RhAsS (P2_13, No. 198) / sX-LDA / calculated smallest direct gap: 2.064 eV
SrLaCuTe3 (P2_1/m, No. 11) / r²SCAN / electron effective mass: 0.47 electron masses
Pt2AuAg8 (C2/m, No. 12) / PET-OMat-S (machine-learned potential) / shear modulus (Hill average): 31.14 GPa / Young's modulus (Hill average): 85.42 GPa / Poisson's ratio (Hill average): 0.371 / longitudinal speed of sound in a polycrystal: 3.464 km/s / transverse speed of sound in a polycrystal: 1.567 km/s / elastic Debye temperature: 203.6 K
Hf4ZrSe10 (C2/m, No. 12) / r²SCAN (remark: doubtful) / electron effective mass: 0.49 electron masses
Cu2HgSiS4(1 0 0) (I-42m, No. 121), thickness t = 8.1 Å / GGA-PBEsol / work function: 5.82 eV
MgCu2-type TmAl2, neutral v_Tm, 24-site supercell / HSE12s (remark: doubtful: the cells may be in different spin or electronic states, so their differences needn't come from the stated change) / density of states within about 0.4 eV of the Fermi level: 0.400 states/eV per atom / spin polarisation near the Fermi level: -2.03 %
TiSiO4, (010)-oriented film, ~9 Å thick, indexed on the ordered crystal's axes, outermost O replaced by Se / r²SCAN (remark: doubtful) / work function: 5.23 eV
Ba3SrMg2S4Br4 (Amm2) / PET-MAD-S 1.6 (machine-learned potential) / volume: 28.8 Å³ per atom
Au4Ag2Cd2Sn (C2/m, No. 12) / r2SCAN+SOC / calculated band gap: 0.00 eV
SrGa2Al (Pnma) / GGA-PBEsol / density of states within about 0.4 eV of the Fermi level: 0.330 states/eV per atom
Hf2ZrAl (P4/mmm, No. 123) / r2SCAN-L / density of states within about 0.4 eV of the Fermi level: 0.835 states/eV per atom
Zr4PtCu (P4/mmm, No. 123) / EAM (force field) / lowest optical phonon at the zone centre (negative if imaginary): 73.13 cm⁻¹
triclinic BiTaO4, Re_Ta (site 1 of 2), on 1 of 4 sublattice sites / vdW-DF-cx / net spin moment of the cell: 2 μB / largest spin moment on one atom: 1.225 μB
orthorhombic CuGeO3 (Pmma) / PBEsol+DMFT / largest lasting moment of a d shell in the paramagnet: 0.865 μB / largest instantaneous moment of a d shell: 0.942 μB
CaSnSeO6 (P312, No. 149) / GGA-PBEsol / hole mass (harmonic mean over directions): 3.744 m_e
HfTi3Cu2 (P4mm, No. 99), neutral v_Cu (13-fold site), 24-site supercell / HISS / density of states within about 0.4 eV of the Fermi level: 0.448 states/eV per atom